Formula & Space group & System & Method & Heat of solution of Sn [eV] & Heat of solution of Sn at saturation [eV] & Change of volume by one atom of Sn [Å³] \\
\hline
tetragonal WSi2 & I4/mmm & dilute Sn solute & r2SCAN & 1.93 & 1.93 & 9.3 \\
cubic ordered Hf0.25Zr0.75C & Pm-3m & dilute Sn impurity & r2SCAN & 3.82 & 3.82 & 2.0 \\
Ti3Si & P63/mmc & dilute Sn solute & r2SCAN & -1.19 & 0.13 & 9.8 \\
orthorhombic Y2Ge5 & Pmmn & dilute Sn impurity & r2SCAN & -0.07 & -0.07 & 7.6 \\
triclinic Ni7PtSi8 & P-1 & dilute Sn impurity & r2SCAN & 0.83 & 0.96 & 8.5 \\
CrB-type ZrSi & - & dilute Sn impurity & r2SCAN & 0.41 & 0.95 & 10.6 \\
trigonal Hf3C2N & P-3m1 & dilute Sn impurity & r2SCAN & 3.90 & 3.90 & 1.9 \\
hexagonal Co6Si2B & P-62m & dilute Sn impurity & r2SCAN & 1.61 & 1.61 & 10.0 \\
rhombohedral Zr3C & R-3m & dilute Sn impurity & r2SCAN & -2.23 & -0.49 & -3.0 \\
cubic ordered W0.875Mo0.125 & Im-3m & dilute Sn impurity & PBEsol & 1.40 & 1.45 & 3.6 \\
Ir3B2 & Fdd2 & dilute Sn solute & r2SCAN & 0.41 & 1.01 & 5.0 \\
monoclinic Hf6N5 & C2/m & dilute Sn impurity & r2SCAN & 5.16 & 5.71 & 5.2 \\
cubic Zr4BN3 & Pm-3m & dilute Sn impurity & PBEsol & 4.81 & 5.79 & 2.4 \\
orthorhombic Zr3AlC & Cmcm & dilute Sn impurity & r2SCAN & -1.80 & -0.07 & 3.9 \\
tetragonal CoIr8 & I4/mmm & dilute Sn impurity & r2SCAN & 0.29 & 0.80 & 5.2 \\